Calculated properties

## ThCr2Si2-type LaCo₂P₂
r2SCAN meta-GGA results
remark: the magnetic order is undecided
net magnetic moment: 0.0 μB per atom
experiment: saturation moment per atom 0.156 μB (tetragonal, magnetic measurement)

## PdCu₄ (space group P4₂/m, no. 84)
DFT (PBE) results
net magnetic moment: 0.0 μB per atom

## Cr3O2Cl2 (space group C2/m)
r2SCAN+U+rVV10 results
remark: the magnetic order is undecided
net magnetic moment: 0.6 μB per atom

## Lu9Sc3Ga20O48 (space group R32)
r2SCAN meta-GGA results
net magnetic moment: 0.0 μB per atom

## NdNiGa₂ (space group Cmmm, no. 65)
r2SCAN meta-GGA results
remark: 4f moments left out
net magnetic moment: 0.0 μB per atom

## RbOH (space group Cmc2₁, no. 36)
r2SCAN+rVV10 results
net magnetic moment: 0.0 μB per atom

## Ir₃Zn (space group P6̄m2, no. 187)
r2SCAN meta-GGA results
net magnetic moment: 0.0 μB per atom

## Ta₂O₃F₄ (space group Cmcm, no. 63)
r2SCAN+rVV10 results
net magnetic moment: 0.0 μB per atom